Computed values

When Ge–Ge bond cleavage by water in the Ge cluster model Ge(OH)3-GeH3 in the aqueous phase (associative route in pure H₂O, 3 explicit waters in addition to the reactants) is calculated with PBE0-D3(BJ)/SMD//B3LYP-D4 (remark: this method missed its lab check; ωB97M-V's barriers for Ge and SiGe are far above those from measured etch rates), the Δ‡G at 25 °C (greatest increase from the reactants or any preceding local minimum) is 149.9 kJ/mol and the log10 of the per-bond transition state theory rate in s⁻¹ at 25 °C in pure H2O is -13.5.
When Si–N bond cleavage by aqueous H2PO4⁻ in the silicon nitride cluster model Si(NH2)3-NHSiH3 (extra explicit waters: 3, etchant: 1 M, mechanism: associative) is calculated with PBE0-D3(BJ)/SMD//B3LYP-D4 (remark: this method missed its lab check; probably overstates the barrier, as another protonated group would leave first; ωB97M-V's Si-N barriers are far below those from measured etch rates), the Δ‡G at 25 °C (greatest increase from the reactants or any preceding local minimum, counting those off the path) is 48.0 kJ/mol and the log10 k (Eyring, per bond, k in s⁻¹, 25 °C, 1 M etchant) is 4.4.
We ran LC-ωPBE-D3(BJ)/SMD//B3LYP-D4 on the aqueous oxidation of the Si-Si bond of Si(GeH3)(SiH3)(OH)-SiH3 (a cluster model of SiGe) by peracetic acid (1 M etchant, +3 explicit H2O, multi-step oxidation) (remark: this method missed its lab check) and found that its Δ‡G at 25 °C (greatest increase from the reactants or any preceding local minimum) is 112.3 kJ/mol and its log10 k (Eyring, per bond, k in s⁻¹, 25 °C, 1 M etchant) is -6.9.
We ran PBE0-D3(BJ)/SMD//B3LYP-D4 on the wet-chemical step in which aqueous HF2⁻ breaks the Si-Br bond on post-halogen-etch silicon (modeled as the cluster SiH2(SiH3)-Br) (extra explicit waters: 3, etchant: 1 M, mechanism: associative) (remark: this method missed its lab check; rough, as its top isn't a saddle) and found that its Δ‡G at 25 °C (greatest increase from the reactants or any preceding local minimum) is 33.9 kJ/mol and its log10 k (Eyring, per bond, k in s⁻¹, 25 °C, 1 M etchant) is 6.9.
When the aqueous cleavage of the Si-O bond of Si(OH)3-OSiH3 (a cluster model of SiO2) by HCl (3 further explicit waters, etchant at 1 mol/L, its parts already together, associative path) is calculated with DLPNO-CCSD(T)/CBS//B3LYP-D4 plus ωB97M-V/SMD solvation (remark: this method missed its lab check), the Δ‡G at 25 °C (greatest increase from the reactants or any preceding local minimum) is 86.9 kJ/mol and the log10(k_Eyring/s⁻¹) per bond at 25 °C with 1 mol/L pre-associated etchant is -2.4.
When neutral aqueous hydrolysis of B(OH)2–OB(OH)2 (a cluster mimicking B2O3) at the B–O bond (3 additional explicit water molecules, pure water, associative pathway, not the lowest one found) is calculated with LC-ωPBE-D3(BJ)/SMD//B3LYP-D4 (remark: this method missed its lab check), the Δ‡G at 25 °C (greatest increase from the reactants or any preceding local minimum) is 44.7 kJ/mol.
When the aqueous cleavage of the Si-N bond of SiF3-N(SiH3)2 (a cluster model of silicon nitride) by H3PO4 (3 further explicit waters, etchant at 1 mol/L, associative path) is calculated with DLPNO-CCSD(T)/CBS//B3LYP-D4 plus ωB97M-V/SMD solvation (remark: this method missed its lab check; ωB97M-V's Si-N barriers are far below those from measured etch rates), the Δ‡G at 25 °C (greatest increase from the reactants or any preceding local minimum) is 60.4 kJ/mol and the log10 k (Eyring, per bond, k in s⁻¹, 25 °C, 1 M etchant) is 2.2.
We ran LC-ωPBE-D3(BJ)/SMD//B3LYP-D4 on the breaking of the Si-N bond by F⁻(aq) in silicon nitride modeled as the cluster Si(OH)3-NH2 (no further explicit waters, etchant at 1 mol/L, associative path) (remark: this method missed its lab check; with so few waters the separated reactants lie too high, so the etchant seems too reactive; ωB97M-V's Si-N barriers are far below those from measured etch rates) and found that its Δ‡G at 25 °C (greatest increase from the reactants or any preceding local minimum) is 58.3 kJ/mol and its log10 k (Eyring, per bond, k in s⁻¹, 25 °C, 1 M etchant) is 2.6.
We ran ωB97M-V/SMD//B3LYP-D4 on the aqueous cleavage of the Si-O bond of Si(OH)F2-OSi(OH)3 (a cluster model of SiO2) by HF2⁻ (3 further explicit waters, etchant at 1 mol/L, associative path) (remark: this method missed its lab check) and found that its Δ‡G at 25 °C (greatest increase from the reactants or any preceding local minimum) is 45.5 kJ/mol, its log10 k (Eyring, per bond, k in s⁻¹, 25 °C, 1 M etchant) is 4.8 and its log_10 of the second-order transition-state theory rate constant per bond in M⁻¹ s⁻¹ (25 °C, dilute limit) is 8.5.
We ran PBE0-D3(BJ)/SMD//B3LYP-D4 on Si–O bond cleavage in SiF3-OAs(OH)2 (a cluster model of As-doped oxide) by aqueous H3PO4 (3 additional explicit waters, etchant concentration 1 mol/L, associative mechanism, alternative to the lowest-energy path located) (remark: this method missed its lab check) and found that its Δ‡G at 25 °C (greatest increase from the reactants or any preceding local minimum) is 58.6 kJ/mol.
We ran r2SCAN-D4/SMD//B3LYP-D4 on OH⁻-mediated Si–O bond scission in [Si(OH)3–OB(OH)3]⁻ (borosilicate glass cluster model) in water (3 additional explicit waters, etchant concentration 1 mol/L, associative mechanism, alternative to the lowest-energy path located) (remark: this method missed its lab check; continuum solvation is poor at so high a charge) and found that its Δ‡G at 25 °C (greatest increase from the reactants or any preceding local minimum) is 67.5 kJ/mol.
When Mo-O bond breaking by HF(aq) in MoO3 modeled as a MoO2(OH)-OMoO2OH cluster (1 M etchant, 3 more waters treated explicitly, bond from the metal to the incoming group forms first) is calculated with PBE0-D3(BJ)/SMD//B3LYP-D4 (remark: this method missed its lab check; the metal has fewer neighbors than in many solids, so may react far more easily than its film; the metal may hold too few waters; ωB97M-V's barriers on metals are below measured ones; forms with a further bridge, which can be much lower, were left out), the Δ‡G at 25 °C (greatest increase from the reactants or any preceding local minimum) is 42.1 kJ/mol and the log10 k (Eyring, per bond, k in s⁻¹, 25 °C, 1 M etchant) is 5.4.
When the aqueous cleavage of the Si-N bond of Si(NHSiH3)2F-NHSiH3 (a cluster model of silicon nitride) by NH2O⁻ (3 further explicit waters, etchant at 1 mol/L, associative path) is calculated with r2SCAN-D4/SMD//B3LYP-D4 (remark: this method missed its lab check; ωB97M-V's Si-N barriers are far below those from measured etch rates), the Δ‡G at 25 °C (greatest increase from the reactants or any preceding local minimum) is 56.6 kJ/mol and the log10 k (Eyring, per bond, k in s⁻¹, 25 °C, 1 M etchant) is 2.9.
We ran ωB97M-V/C-PCM//B3LYP-D4 on Si–N bond cleavage by aqueous HF2⁻ in the silicon nitride cluster model Si(NH2)2F-NH2 (extra explicit waters: 3, etchant: 1 M, mechanism: associative) (remark: this method missed its lab check; ωB97M-V's Si-N barriers are far below those from measured etch rates) and found that its Δ‡G at 25 °C (greatest increase from the reactants or any preceding local minimum) is 53.1 kJ/mol and its log10 k (Eyring, per bond, k in s⁻¹, 25 °C, 1 M etchant) is 3.5.
When the aqueous oxidation of the Si-As bond of SiH2(OH)-AsH2 (a cluster model of arsenic-doped silicon) by H2O2 (3 further explicit waters, etchant at 1 mol/L, multistep oxidation) is calculated with ωB97M-V/C-PCM//B3LYP-D4 (remark: this method missed its lab check), the Δ‡G at 25 °C (greatest increase from the reactants or any preceding local minimum) is 102.6 kJ/mol and the log10 k (Eyring, per bond, k in s⁻¹, 25 °C, 1 M etchant) is -5.2.
We ran LC-ωPBE-D3(BJ)/SMD//B3LYP-D4 on H3PO4-mediated Si–N bond scission by water at the Si(NH2)2-NH unit of the Si(NH2)2NH(SiH2NH)2 ring (silicon nitride cluster model, aqueous phase) (extra explicit waters: 3, etchant: 1 M, mechanism: associative) (remark: this method missed its lab check; another path, with a much lower barrier, may be taken instead; ωB97M-V's Si-N barriers are far below those from measured etch rates) and found that its Δ‡G at 25 °C (greatest increase from the reactants or any preceding local minimum) is 41.1 kJ/mol and its log10 k (Eyring, per bond, k in s⁻¹, 25 °C, 1 M etchant) is 5.6.
We ran PBE0-D3(BJ)/SMD//B3LYP-D4 on the aqueous cleavage of the Si-N bond of SiF3-NHSi(OH)3 (a cluster model of silicon nitride) by HF (3 further explicit waters, etchant at 1 mol/L, associative path) (remark: this method missed its lab check; ωB97M-V's Si-N barriers are far below those from measured etch rates) and found that its Δ‡G at 25 °C (greatest increase from the reactants or any preceding local minimum) is 28.1 kJ/mol and its log10 k (Eyring, per bond, k in s⁻¹, 25 °C, 1 M etchant) is 7.9.
When aqueous-phase Y–O bond breaking by the OH⁻ anion in yttrium silicate modeled by the Y(OH)2(H2O)-OSi(OH)3 cluster (3 additional explicit water molecules, 1 M etchant, hydrolysis) is calculated with ωB97M-V/SMD//B3LYP-D4 (remark: this method missed its lab check; the metal has fewer neighbors than in many solids, so may react far more easily than its film; the metal may hold too few waters; ωB97M-V's barriers on metals are below measured ones; forms with a further bridge, which can be much lower, were left out), the Δ‡G at 25 °C (greatest increase from the reactants or any preceding local minimum) is 37.2 kJ/mol and the log10 k (Eyring, per bond, k in s⁻¹, 25 °C, 1 M etchant) is 6.3.
When the Si–H bond-breaking reaction of the model silicon cluster SiH(SiH3)2-H with OH⁻ in water (no further explicit waters, etchant at 1 mol/L, associative path) is calculated with PBE0-D3(BJ)/SMD//B3LYP-D4 (remark: this method missed its lab check; with so few waters the separated reactants lie too high, so the etchant seems too reactive), the Δ‡G at 25 °C (greatest increase from the reactants or any preceding local minimum) is 40.3 kJ/mol and the log10 k (Eyring, per bond, k in s⁻¹, 25 °C, 1 M etchant) is 5.7.
When HF-assisted hydrolysis of the Si–O bond in Si(CH3)(OH)2-OSiH3 (a low-k organosilicate cluster model) in aqueous solution (3 additional explicit waters, etchant concentration 1 mol/L, associative mechanism, alternative to the lowest-energy path located) is calculated with ωB97M-V/C-PCM//B3LYP-D4 (remark: this method missed its lab check), the Δ‡G at 25 °C (greatest increase from the reactants or any preceding local minimum) is 106.3 kJ/mol.
We ran ωB97M-V/C-PCM//B3LYP-D4 on neutral aqueous hydrolysis of Ge(OH)3–SnH3 (a cluster mimicking GeSn) at the Ge–Sn bond (associative route in pure H₂O, 3 explicit waters in addition to the reactants) (remark: this method missed its lab check) and found that its Δ‡G at 25 °C (greatest increase from the reactants or any preceding local minimum) is 135.1 kJ/mol and its log10 of the per-bond transition state theory rate in s⁻¹ at 25 °C in pure H2O is -10.9.
When the aqueous cleavage of the Si-N bond of Si(NH2)2(OH)-NHSiH3 (a cluster model of silicon nitride) by H2O2 (keeping its O-O bond) (3 additional explicit waters, etchant concentration 1 mol/L, associative mechanism, alternative to the lowest-energy path located) is calculated with PBE0-D3(BJ)/SMD//B3LYP-D4 (remark: this method missed its lab check; ωB97M-V's Si-N barriers are far below those from measured etch rates), the Δ‡G at 25 °C (greatest increase from the reactants or any preceding local minimum) is 58.0 kJ/mol.
When the Si-N cleavage reaction in the SiN_x wet etch by aqueous H3PO4 (model cluster Si(NH2)2F-NHSiH3) (6 additional explicit waters, etchant concentration 1 mol/L, associative mechanism, alternative to the lowest-energy path located) is calculated with r2SCAN-D4/SMD//B3LYP-D4 (remark: this method missed its lab check; ωB97M-V's Si-N barriers are far below those from measured etch rates), the Δ‡G at 25 °C (greatest increase from the reactants or any preceding local minimum) is 29.7 kJ/mol.
When aqueous Hf-O scission with F⁻ as the etching species (Hf(OH)3-OHf(OH)3 cluster for HfO2) (no further explicit waters, etchant at 1 mol/L, a path on which the metal first binds the new group) is calculated with PBE0-D3(BJ)/SMD//B3LYP-D4 (remark: this method missed its lab check; the metal has fewer neighbors than in many solids, so may react far more easily than its film; the metal may hold too few waters; with so few waters the separated reactants lie too high, so the etchant seems too reactive; ωB97M-V's barriers on metals are below measured ones; forms with a further bridge, which can be much lower, were left out), the Δ‡G at 25 °C (greatest increase from the reactants or any preceding local minimum) is 100.7 kJ/mol and the log10 k (Eyring, per bond, k in s⁻¹, 25 °C, 1 M etchant) is -4.8.
When the reaction of the SiGe model cluster Si(GeH3)(OH)2-GeH3 with OH⁻ and N(CH3)4⁺ in water that breaks the Si–Ge bond (1 M pre-complexed etchant, +3 explicit H2O, associative route) is calculated with ωB97M-V/SMD//B3LYP-D4 (remark: this method missed its lab check; ωB97M-V's barriers for Ge and SiGe are far above those from measured etch rates), the Δ‡G at 25 °C (greatest increase from the reactants or any preceding local minimum) is 50.4 kJ/mol and the log10(k_Eyring/s⁻¹) per bond at 25 °C with 1 mol/L pre-associated etchant is 4.0.
We ran ωB97M-V/C-PCM//B3LYP-D4 on the aqueous oxidation of the Ge-Ge bond of Ge(GeH3)2F-GeH3 (a cluster model of germanium) by H2O2 (3 further explicit waters, etchant at 1 mol/L, multistep oxidation) (remark: this method missed its lab check; ωB97M-V's barriers for Ge and SiGe are far above those from measured etch rates) and found that its Δ‡G at 25 °C (greatest increase from the reactants or any preceding local minimum) is 137.1 kJ/mol and its log10 k (Eyring, per bond, k in s⁻¹, 25 °C, 1 M etchant) is -11.2.
We ran ωB97M-V/C-PCM//B3LYP-D4 on hydrolytic Si–N scission mediated by aqueous NH3 in a Si(OH)3-NH2 cluster representing silicon nitride (extra explicit waters: 3, etchant: 1 M, mechanism: associative) (remark: this method missed its lab check; ωB97M-V's Si-N barriers are far below those from measured etch rates) and found that its Δ‡G at 25 °C (greatest increase from the reactants or any preceding local minimum) is 53.7 kJ/mol and its log10 k (Eyring, per bond, k in s⁻¹, 25 °C, 1 M etchant) is 3.4.
We ran ωB97M-V/C-PCM//B3LYP-D4 on the aqueous cleavage of the Ge-Cl bond of Ge(OH)3-Cl by H2O2 (keeping its O-O bond) (3 further explicit waters, etchant at 1 mol/L, associative path) (remark: this method missed its lab check) and found that its Δ‡G at 25 °C (greatest increase from the reactants or any preceding local minimum) is 46.6 kJ/mol and its log10 k (Eyring, per bond, k in s⁻¹, 25 °C, 1 M etchant) is 4.6.
We ran PBE0-D3(BJ)/SMD//B3LYP-D4 on H2F3⁻ attack on a Si(OH)2F-OSiH3 cluster representing SiO2 with Si–O bond rupture in aqueous medium (extra explicit waters: 3, etchant: 1 M, mechanism: associative) (remark: this method missed its lab check) and found that its Δ‡G at 25 °C (greatest increase from the reactants or any preceding local minimum) is 36.5 kJ/mol and its log10 k (Eyring, per bond, k in s⁻¹, 25 °C, 1 M etchant) is 6.4.
When the Si–N bond-breaking reaction of Si(NH2)3-N(SiH3)2 (a cluster representing silicon nitride) with HF and acetic acid in water (1 M pre-complexed etchant, +3 explicit H2O, associative route, alternative to the lowest route found) is calculated with ωB97M-V/SMD//B3LYP-D4 (remark: this method missed its lab check; ωB97M-V's Si-N barriers are far below those from measured etch rates), the Δ‡G at 25 °C (greatest increase from the reactants or any preceding local minimum) is 93.3 kJ/mol.
We ran PBE0-D3(BJ)/SMD//B3LYP-D4 on the aqueous cleavage of the Si-O bond of Si(OH)2F-OSiH3 (a cluster model of SiO2) by OH⁻ (no further explicit waters, etchant at 1 mol/L, associative path) (remark: this method missed its lab check; with so few waters the separated reactants lie too high, so the etchant seems too reactive) and found that its Δ‡G at 25 °C (greatest increase from the reactants or any preceding local minimum) is 58.5 kJ/mol and its log10 k (Eyring, per bond, k in s⁻¹, 25 °C, 1 M etchant) is 2.5.
We ran PBE0-D3(BJ)/SMD//B3LYP-D4 on the aqueous cleavage of the Si-N bond of Si(OSi(OH)3)(OH)2-NHSiH3 (a cluster model of nitride with silica on it) by HF2⁻ (3 further explicit waters, etchant at 1 mol/L, associative path) (remark: this method missed its lab check; ωB97M-V's Si-N barriers are far below those from measured etch rates) and found that its Δ‡G at 25 °C (greatest increase from the reactants or any preceding local minimum) is 41.4 kJ/mol and its log10 k (Eyring, per bond, k in s⁻¹, 25 °C, 1 M etchant) is 5.5.